r2SCAN meta-GGA gives LaRhAs (I4₁md, no. 109) a mean density of states in a window of roughly ±0.2 eV centred on EF of 0.530 states/eV per atom. HSE06+D3(BJ) predicts that LuHCl (R3̄m, no. 166) has a mean density of states in a window of roughly ±0.2 eV centred on EF of 0.108 states/eV per atom. GGA-PBEsol predicts that RuNi₄ (R3̄m, no. 166) has a mean density of states in a window of roughly ±0.2 eV centred on EF of 1.698 states/eV per atom, a spin polarisation in the vicinity of the Fermi level of -45.76 % and a largest atomic spin magnetic moment of 0.622 μ_B. mBEEF predicts that Y₂BiO₂ (I4/mmm, no. 139) (uniaxially strained by +4.5% along [100], zero transverse strain) has a mean density of states in a window of roughly ±0.2 eV centred on EF of 0.123 states/eV per atom and a σ (uniaxial, tension positive) of 5.457 GPa. HSE06 hybrid DFT gives tungsten monocarbide (WC) (Cmcm, no. 63) a mean density of states in a window of roughly ±0.2 eV centred on EF of 0.356 states/eV per atom and an average Fermi velocity of 8.406 10⁵ m/s. HSEsol gives SrPtAs (P6̄m2, no. 187) a mean density of states in a window of roughly ±0.2 eV centred on EF of 0.392 states/eV per atom and an average Fermi velocity of 7.460 10⁵ m/s. SCAN+rVV10 gives Hf3Ru2Pd (P4/mmm) a mean density of states in a window of roughly ±0.2 eV centred on EF of 0.565 states/eV per atom. DFT-LDA predicts that Au₈Sn (I4/mmm, no. 139) (remark: doubtful) has a mean density of states in a window of roughly ±0.2 eV centred on EF of 0.286 states/eV per atom. vdW-DF3-opt2 gives Au₃Ge (Pm3̄m, no. 221) a mean density of states in a window of roughly ±0.2 eV centred on EF of 0.292 states/eV per atom. HSE06 hybrid DFT gives Sr2Y (R-3m) (on the lattice of Sr2Ca) a mean density of states in a window of roughly ±0.2 eV centred on EF of 1.959 states/eV per atom and an average Fermi velocity of 2.036 10⁵ m/s. r²SCAN-L gives Ir₂ZnSi (P4/mmm, no. 123) a mean density of states in a window of roughly ±0.2 eV centred on EF of 0.349 states/eV per atom. optB86b-vdW predicts that tantalum monoarsenide (TaAs) (P6̄2m, no. 189) has a mean density of states in a window of roughly ±0.2 eV centred on EF of 0.460 states/eV per atom. MS-PBEl gives TaTiGe (I4/mmm) a mean density of states in a window of roughly ±0.2 eV centred on EF of 0.540 states/eV per atom. mBEEF predicts that Ta₂NbIr (Fm3̄m, no. 225) has a mean density of states in a window of roughly ±0.2 eV centred on EF of 0.411 states/eV per atom and an average Fermi velocity of 3.819 10⁵ m/s. PBEsol+SOC predicts that Ta₂Nb₃C₂N₃ (P6̄m2, no. 187) has a mean density of states in a window of roughly ±0.2 eV centred on EF of 0.434 states/eV per atom. r²SCAN-L predicts that MgHfPd₂ (Fm3̄m, no. 225) (under biaxial strain of +3% in the (111) plane) has a mean density of states in a window of roughly ±0.2 eV centred on EF of 0.585 states/eV per atom, an average Fermi velocity of 5.916 10⁵ m/s, an E_strain of 18.54 meV per atom and a mean biaxial stress (tension positive) of 5.748 GPa. MGGAC gives CsLiZnF₆ (P312, no. 149) a mean density of states in a window of roughly ±0.2 eV centred on EF of 1.126 states/eV per atom. DFT-LDA gives Fe₉Ge (C2/m, no. 12) (pressurized to 20 GPa) a mean density of states in a window of roughly ±0.2 eV centred on EF of 0.951 states/eV per atom, a spin polarisation in the vicinity of the Fermi level of 3.24 % and a largest atomic spin magnetic moment of 2.225 μ_B. AM05 gives ScNiZn₄ (P6̄m2, no. 187) (at the lattice parameters of YNiZn₄) a mean density of states in a window of roughly ±0.2 eV centred on EF of 0.581 states/eV per atom. HSE06 hybrid DFT predicts that La2Pt2Al (Immm) has a mean density of states in a window of roughly ±0.2 eV centred on EF of 0.526 states/eV per atom, a G_VRH of 33.42 GPa, a modulus of elasticity (Hill average) of 90.13 GPa, a Poisson's ratio νH in the Hill approximation of 0.348, a longitudinal sound velocity vl (polycrystalline) of 3.783 km/s and an isotropic aggregate VS of 1.825 km/s. HSE06 hybrid DFT predicts that AuGeTe₄ (C2/m, no. 12) has a mean density of states in a window of roughly ±0.2 eV centred on EF of 0.358 states/eV per atom, a G_VRH of 16.90 GPa, a modulus of elasticity (Hill average) of 44.71 GPa, a Poisson's ratio νH in the Hill approximation of 0.323, a longitudinal sound velocity vl (polycrystalline) of 2.841 km/s and an isotropic aggregate VS of 1.453 km/s. GGA-PBEsol gives Sr₂Ag₃Al (Cm, no. 8) (at the lattice parameters of Sr₂Zn₃Al) a mean density of states in a window of roughly ±0.2 eV centred on EF of 0.598 states/eV per atom, a Drude plasma energy ħω_p averaged over directions of 3.281 eV and a mean ρ0 × λ over crystal directions of 20.89 10⁻¹⁶ Ω m². HSE06 hybrid DFT predicts that CdPt₅As (P4/mmm, no. 123) (at the lattice parameters of CdPt₅P) has a mean density of states in a window of roughly ±0.2 eV centred on EF of 0.340 states/eV per atom. LAK gives SrLaRu₂Ge₂ (P4mm, no. 99) a mean density of states in a window of roughly ±0.2 eV centred on EF of 0.675 states/eV per atom. GGA-PBEsol gives Sc₂TiN (Immm, no. 71) a mean density of states in a window of roughly ±0.2 eV centred on EF of 0.847 states/eV per atom, an average Fermi velocity of 2.265 10⁵ m/s, a G_VRH of 51.93 GPa, a modulus of elasticity (Hill average) of 133.6 GPa, a Drude plasma energy ħω_p averaged over directions of 2.999 eV and a mean ρ0 × λ over crystal directions of 14.76 10⁻¹⁶ Ω m². HLE17 gives Zr₃NiO (Cmcm, no. 63) (under biaxial strain of +1.5% in the (010) plane) a mean density of states in a window of roughly ±0.2 eV centred on EF of 0.747 states/eV per atom. GGA-PBEsol predicts that MnCoPtNi (Pmmm, no. 47) has a mean density of states in a window of roughly ±0.2 eV centred on EF of 1.137 states/eV per atom, an average Fermi velocity of 2.651 10⁵ m/s, a spin polarisation in the vicinity of the Fermi level of 33.46 %, a G_VRH of 124.4 GPa, a modulus of elasticity (Hill average) of 315.9 GPa and a largest atomic spin magnetic moment of 2.867 μ_B. r2SCAN meta-GGA predicts that CdAg3 (P-6m2) has a mean density of states in a window of roughly ±0.2 eV centred on EF of 0.274 states/eV per atom, a Drude plasma energy ħω_p averaged over directions of 8.504 eV, a bare in-plane plasma frequency ωp,ab of 8.266 eV, an intraband plasma energy for polarisation parallel to the c axis of 8.960 eV, a mean ρ0 × λ over crystal directions of 9.501 10⁻¹⁶ Ω m² and an in-plane ρ0 × λ (⊥ c) of 9.649 10⁻¹⁶ Ω m². LDA (VWN) predicts that Mo2IrRh (I4/mmm) has a mean density of states in a window of roughly ±0.2 eV centred on EF of 0.532 states/eV per atom and an average Fermi velocity of 6.968 10⁵ m/s. AM05 predicts that V₃B₄ (Immm, no. 71) has a mean density of states in a window of roughly ±0.2 eV centred on EF of 0.408 states/eV per atom. PBEsol+SOC gives CaCoMnGe₂ (I4̄m2, no. 119) a mean density of states in a window of roughly ±0.2 eV centred on EF of 0.531 states/eV per atom, a largest atomic spin magnetic moment of 2.695 μ_B and a magnitude of the largest atomic orbital magnetic moment of 0.040 μ_B. GGA-PBEsol predicts that LaNbGe (P4/nmm, no. 129) has a mean density of states in a window of roughly ±0.2 eV centred on EF of 0.779 states/eV per atom, a G_VRH of 17.32 GPa, a modulus of elasticity (Hill average) of 48.36 GPa, an elastic constant C11 of 109.8 GPa, an elastic constant C12 of 101.3 GPa and an elastic constant C13 of 44.09 GPa.